DFT results

According to a collision-limit estimate on PBE0-D3(BJ), the gas-phase reaction GeCl2(OiPr)2 → GeCl2(OiPr) + OiPr (remark: not checked against measurements) has an upper bound on log10(k∞/s⁻¹) at 200 °C of -17.7, an upper bound on log10(k∞/s⁻¹) at 300 °C of -11.0 and an upper bound on log10(k∞/s⁻¹) at 400 °C of -6.3.

According to a collision-limit estimate on r²SCAN-D4//PBE0-D3(BJ), the gas-phase reaction [Ag(OtBu)]2 → 2 Ag(OtBu) (remark: not checked against measurements) has an upper bound on log10(k∞/s⁻¹) at 200 °C of -0.6, an upper bound on log10(k∞/s⁻¹) at 300 °C of 2.9 and an upper bound on log10(k∞/s⁻¹) at 400 °C of 5.3.

At the a collision-limit estimate on ωB97M(2)//PBE0-D3(BJ) level, the gas-phase reaction BH2(OiPr) → BH2 + OiPr (remark: not checked against measurements) shows an upper bound on log10(k∞/s⁻¹) at 200 °C of -47.0, an upper bound on log10(k∞/s⁻¹) at 300 °C of -35.4 and an upper bound on log10(k∞/s⁻¹) at 400 °C of -27.3.

At the a collision-limit estimate on r²SCAN-D4//PBE0-D3(BJ) level, the gas-phase reaction S(NMe2)2 → S(NMe2) + NMe2 (remark: not checked against measurements) shows an upper bound on log10(k∞/s⁻¹) at 200 °C of 0.9, an upper bound on log10(k∞/s⁻¹) at 300 °C of 4.2 and an upper bound on log10(k∞/s⁻¹) at 400 °C of 6.5.

According to a collision-limit estimate on PBE0-D3(BJ), the gas-phase reaction IrCl(PF3)2 → IrCl(PF3) + PF3 (remark: not checked against measurements; spin-orbit coupling is treated only roughly) has an upper bound on log10(k∞/s⁻¹) at 200 °C of -9.0, an upper bound on log10(k∞/s⁻¹) at 300 °C of -3.9 and an upper bound on log10(k∞/s⁻¹) at 400 °C of -0.4.

According to a collision-limit estimate on ωB97M-V//PBE0-D3(BJ), the gas-phase reaction BH3(OH2) → BH3 + H2O (remark: not checked against measurements) has an upper bound on log10(k∞/s⁻¹) at 200 °C of 10.9, an upper bound on log10(k∞/s⁻¹) at 300 °C of 11.9 and an upper bound on log10(k∞/s⁻¹) at 400 °C of 12.5.

According to a collision-limit estimate on r²SCAN-D4//PBE0-D3(BJ), the gas-phase reaction Cu(nacnac) → Cu + nacnac (nacnac: N,N'-dimethyl-2,4-pentanediiminato) (remark: not checked against measurements) has an upper bound on log10(k∞/s⁻¹) at 200 °C of -21.9, an upper bound on log10(k∞/s⁻¹) at 300 °C of -15.0 and an upper bound on log10(k∞/s⁻¹) at 400 °C of -10.1.

According to a collision-limit estimate on r²SCAN-D4//PBE0-D3(BJ), the gas-phase reaction MoF5(NEtMe) → MoF5 + NEtMe (remark: not checked against measurements) has an upper bound on log10(k∞/s⁻¹) at 200 °C of -4.4, an upper bound on log10(k∞/s⁻¹) at 300 °C of -0.2 and an upper bound on log10(k∞/s⁻¹) at 400 °C of 2.8.